Calculated properties

ordered W<sub>0.4</sub>Mo<sub>0.6</sub> [C2/m], ε_[001] = +2%, uniaxial / DFT (PBE) / density of states N(E) averaged over approximately E<sub>F</sub> ± 0.2 eV 0.573 states/eV per atom / total energy per atom referenced to zero strain 5.516 meV per atom / uniaxial normal stress (compression negative) 5.415 GPa
SnSi<sub>4</sub>C<sub>3</sub>Ge<sub>2</sub> [P3m1] / DFT (PBE) / density of states N(E) averaged over approximately E<sub>F</sub> ± 0.2 eV 0.224 states/eV per atom